DFT results

WAsBr (space group No. 187), at 1.5 gigapascals
functional: LAK
theoretical E_g: 0.00 eV